Formula, Space group, Theory, Electron effective mass [electron masses]
tetragonal BeCd2HgTe4, I-42m, r2SCAN, 0.11